We ran r2SCAN+rVV10 on Ca-doped Sr5Ti4O13 (Ruddlesden-Popper phase, 2 Sr replaced per 2 formula units) (lowest arrangement found, stress-free, space group Cc) (remark: not checked against measurements) and found that its effective coordination number (ECN) of calcium is 6.5, its maximum deviation of calcium from its ideal crystallographic position is 0.19 Å, its mean bond distance around Ti is 1.951 Å, its d_min of Ti bonds is 1.895 Å, its effective coordination number (ECN) of titanium is 5.9 and its maximum deviation of titanium from its ideal crystallographic position is 0.15 Å.